Calculated properties

[HSE06-D3(BJ)//r²SCAN+rVV10 with a CCSD(T) cluster correction] hydrogen-covered Si(001)-(2×1) surface, apart from the reaction site, with one carbon atom directly underneath that site, reaction Si2H6(g) → SiH3* + SiH3* (dissociative adsorption) at the two atoms of one dimer (bare Si and bare Si), 2.36 nm² surface cell (remark: not checked against measurements): ΔE_ads before reaction (negative if bound) = -0.53 eV, reaction energy from separated reactants to product = -2.80 eV
[rev-vdW-DF2//r²SCAN+rVV10] H/AlN(0001), with the reaction site excluded from the H coverage, reaction H2(g) + C2H5* → H* + C2H6(g) (exchange with a surface group; the molecule's H atom bonds to the surface group's C atom, and the rest of the molecule stays on the surface) at a surface Al atom, fractional H surface coverage 0.75, Al-H at a neighbouring site, slab supercell with 1.00 nm² surface area per side (remark: not checked against measurements): ΔE_ads before reaction (negative if bound) = -0.31 eV, reaction energy from separated reactants to separated products = 0.08 eV, E_rxn with the gaseous product still adsorbed, relative to the separated reactants = -0.12 eV, desorption energy of the gas-phase product = 0.20 eV
[rev-vdW-DF2//r²SCAN+rVV10] clean Si(001)-(2×1) surface with rebonded SB step edges, reaction SiHCl3(g) → SiCl3* + H* (dissociative adsorption) at the two atoms of the upper terrace's last dimer (bare Si and bare Si), 4.73 nm² surface cell (remark: not checked against measurements; the steps were kept buckled, though a level form with spins is lower in some methods): ΔE_ads before reaction (negative if bound) = -0.45 eV, reaction energy from separated reactants to product = -2.16 eV
[RPBE//r²SCAN+rVV10] β-Si₃N₄(0001) with 6.0 surface NH₂ and 6.0 surface NH species per square nanometre, reaction N-H* + ZnEt2 → N-ZnEt* + C2H6 (first ligand exchange), 1.50 nm² surface cell (remark: not checked against measurements): ΔE_ads before reaction (negative if bound) = 0.39 eV, reaction energy from separated reactants to separated products = -0.46 eV, reaction energy from separated reactants to separated products, best site found = -0.30 eV, E_rxn with the gaseous product still adsorbed, relative to the separated reactants = -0.27 eV, desorption energy of the gas-phase product = -0.19 eV
[HSE06-D3(BJ)//r²SCAN+rVV10] bare Si(001)-2×1 surface, reaction GeH4(g) → GeH3* + H* (dissociative adsorption; GeH3 goes to the Ge atom and H to the Si atom) at neighbouring atoms of two dimers in one row (bare Si and bare Ge), 2.36 nm² surface cell (remark: not checked against measurements): ΔE_ads before reaction (negative if bound) = -0.59 eV
[RPBE//r²SCAN+rVV10] hydroxylated (101) face of α-cristobalite (SiO₂) bearing 4.9 Q³ silanols per nm², etch step (*O)SiF3 + CH2F2(g) → *OCH2F + SiF4(g) (CH2F2 breaking the last Si-O back bond; once the site has reacted with 2 HF), 1.63 nm² surface cell (remark: not checked against measurements): energy of adsorption before reaction (negative = favourable) = 0.02 eV, reaction energy from separated reactants to separated products = -0.18 eV, ΔE_rxn (separated reactants → separated products, best site found) = -0.29 eV, energy of reaction from infinitely separated reactants to surface-bound products prior to desorption = 0.08 eV, desorption energy E_des of the volatile product = -0.26 eV
[RPBE//r²SCAN+rVV10] uncovered amorphous HfO₂ surface, etch step Cl2(g) → Cl (on 1 Hf and 1 O) + Cl (on 1 Hf) (Cl2 breaking its Cl-Cl bond), 1.19 nm² surface cell (remark: not checked against measurements; one patch of a glass that a learned potential made): adsorption energy of the reactant in the initial state, negative when bound = -0.16 eV, reaction energy relative to the separated reactants = -0.29 eV
[HSE06-D3(BJ)//r²SCAN+rVV10] (001)-oriented SnF₄ surface, ligand transfer F* + SiCl2(CH3)2 → Cl* + SiFCl(CH3)2, which hands Cl to a top Sn atom (originally bonded to 6 F), 1.65 nm² surface cell (remark: not checked against measurements): adsorption energy of the reactant in the initial state, negative when bound = -0.20 eV, reaction energy from the separated reactants to the separated products = -0.80 eV, energy change from the separated reactants to the products as adsorbed, desorption not included = -1.24 eV, desorption energy of the volatile product = 0.44 eV
[RPBE//r²SCAN+rVV10] otherwise H-covered Ge(001) with a (2×1) reconstruction, reaction B(CH3)3(g) → B(CH3)2* + CH3* (dissociative adsorption) at the two atoms of one dimer (bare Ge and bare Ge), 2.56 nm² surface cell (remark: not checked against measurements): ΔE_ads before reaction (negative if bound) = 0.35 eV, reaction energy from separated reactants to product = -0.43 eV
[r²SCAN+rVV10] (110)-oriented CuCl surface, ligand transfer Cl* + H(Me2amd) → Me2amd* + HCl (Me2amd = N,N'-dimethylacetamidinate), which hands Me2amd to a top Cu atom (originally bonded to 3 Cl), 1.60 nm² surface cell (remark: not checked against measurements; the whole slab distorted, so it may not be the real surface): adsorption energy of the reactant in the initial state, negative when bound = -1.44 eV, energy change from the separated reactants to the products as adsorbed, desorption not included = -0.05 eV, ΔE (separated reactants → separated products, most stable surface structure found) = -0.11 eV